DFT results

Crystal & Space group & Method & Result \\
\hline
KNaUF$_6$ & P$\bar{3}$ & r2SCAN+U & magnitude of the Na quadrupole coupling constant 4.09 MHz; maximum sodium nuclear quadrupole resonance (NQR) frequency 2.04 MHz \\
SrCa$_2$TeO$_6$ & R$\bar{3}$ & r2SCAN & magnitude of the O quadrupole coupling constant 6.36 MHz; maximum oxygen nuclear quadrupole resonance (NQR) frequency 1.90 MHz \\
BaZrAs$_2$ & R$\bar{3}$m & r2SCAN+rVV10 & magnitude of the Zr quadrupole coupling constant 6.55 MHz; maximum zirconium nuclear quadrupole resonance (NQR) frequency 1.97 MHz; V$_{zz}$(As) -1.20 ×10²¹ V/m²; (V$_{xx}$ − V$_{yy}$)/V$_{zz}$ at the As site 0.00; magnitude of the As quadrupole coupling constant 9.06 MHz; maximum arsenic nuclear quadrupole resonance (NQR) frequency 4.53 MHz \\
Pd$_3$Au$_3$Al$_2$ & P$\bar{6}$2m & r2SCAN & magnitude of the Al quadrupole coupling constant 4.46 MHz; maximum aluminum nuclear quadrupole resonance (NQR) frequency 1.34 MHz \\
Cs$_2$PdPt$_3$O$_6$ & R$\bar{3}$m & r2SCAN & magnitude of the O quadrupole coupling constant 3.56 MHz; maximum oxygen nuclear quadrupole resonance (NQR) frequency 1.03 MHz \\
rhombohedral perovskite caesium germanium chloride & - & r2SCAN+rVV10 & magnitude of the Ge quadrupole coupling constant 28.2 MHz; maximum germanium nuclear quadrupole resonance (NQR) frequency 4.70 MHz; V$_{zz}$(Cl) 12.9 ×10²¹ V/m²; (V$_{xx}$ − V$_{yy}$)/V$_{zz}$ at the Cl site 0.01; magnitude of the Cl quadrupole coupling constant 25.5 MHz; maximum chlorine nuclear quadrupole resonance (NQR) frequency 12.7 MHz \\
Ca$_2$AsAt & R$\bar{3}$m & r2SCAN+rVV10 & magnitude of the As quadrupole coupling constant 21.8 MHz; maximum arsenic nuclear quadrupole resonance (NQR) frequency 10.9 MHz; V$_{zz}$(At) 10.4 ×10²¹ V/m²; (V$_{xx}$ − V$_{yy}$)/V$_{zz}$ at the At site 0.00 \\
MgPo(BO$_3$)$_2$ & R$\bar{3}$ & r2SCAN & magnitude of the B quadrupole coupling constant 2.67 MHz; maximum boron nuclear quadrupole resonance (NQR) frequency 1.33 MHz; V$_{zz}$(Po) -6.80 ×10²¹ V/m²; (V$_{xx}$ − V$_{yy}$)/V$_{zz}$ at the Po site 0.00; V$_{zz}$(O) -7.03 ×10²¹ V/m²; (V$_{xx}$ − V$_{yy}$)/V$_{zz}$ at the O site 0.70 \\
InBr & Cmcm & r2SCAN+rVV10 & magnitude of the Br quadrupole coupling constant 5.75 MHz; maximum bromine nuclear quadrupole resonance (NQR) frequency 2.90 MHz \\
LaIr$_2$GeP & P4/nmm & r2SCAN & magnitude of the Ge quadrupole coupling constant 32.4 MHz; maximum germanium nuclear quadrupole resonance (NQR) frequency 5.39 MHz; V$_{zz}$(P) -1.73 ×10²¹ V/m²; (V$_{xx}$ − V$_{yy}$)/V$_{zz}$ at the P site 0.00 \\
Rh2InAs & P21/c & r2SCAN & magnitude of the As quadrupole coupling constant 53.6 MHz; maximum arsenic nuclear quadrupole resonance (NQR) frequency 30.1 MHz \\
TaVNiIr & Pmmm & r2SCAN & magnitude of the V quadrupole coupling constant 2.42 MHz; maximum vanadium nuclear quadrupole resonance (NQR) frequency 0.517 MHz; V$_{zz}$(Ni) -2.67 ×10²¹ V/m²; (V$_{xx}$ − V$_{yy}$)/V$_{zz}$ at the Ni site 0.26; magnitude of the Ni quadrupole coupling constant 10.5 MHz; maximum nickel nuclear quadrupole resonance (NQR) frequency 5.29 MHz \\